Crystal & Symmetry & System & Theory & Remark & Result \\
\hline
Ti$_{5}$GeSb$_{2}$ & I4/mcm & - & r2SCAN & - & particle elongation (Gibbs–Wulff construction) 1; degree of flatness of the equilibrium particle shape 1.05; percentage area of the main crystallographic form in the equilibrium habit 44 %; Wulff-averaged surface energy 1.57 J m-2; formation energy of a 5-nanometer particle -0.444 eV/atom; ECS sphericity 0.96 \\
Ga$_{2}$MoO$_{6}$ & P4$_{2}$/mnm & ion: O, by: vacancy, directions: 1 & r²SCAN+rVV10 (on a learned potential's structures, which DFT didn't relax again where its forces were small, with any size correction from that potential's own relaxations) & - & activation energy for oxygen migration by the vacancy mechanism along the most favourable path 0.93 eV \\
ordered Sr$_{0.25}$Ca$_{0.75}$TiO$_{3}$ & Pm & - & r²SCAN+U, scaled to measurement & relaxed in a mixed state, so perhaps too high & r2SCAN+U-derived photon energy of Mn(II) emission 2.24 eV \\
ordered Bi$_{2}$Se$_{0.5}$S$_{2.5}$ & C2/m & C$_{\mathrm{i}}$ center & the study of a defect (r²SCAN+rVV10, against HSE06's band edges) & - & ΔH$_{f}$ of the defect at E$_{F}$ = E$_{VBM}$ + E$_{g}$/2 in its most favorable growth limit -0.07 eV; energy to form the interstitial from its elemental reservoir at a mid-gap Fermi level -0.07 eV \\
PbBrF & P4/nmm & - & r²SCAN+rVV10 & - & bulk elastic modulus 49 GPa \\
Al$_{2}$BiAs & I$\bar{4}$2d & - & HSE06 & - & calculated direct band gap 1.40 eV \\
HfPdCu$_{2}$ & Pmmn & (100) surface plane & r2SCAN & - & work function Φ 4.54 eV \\
Sc$_{4}$Hf$_{3}$O$_{12}$ & P$\bar{1}$ & - & HSE06 & - & calculated bandgap energy 6.02 eV \\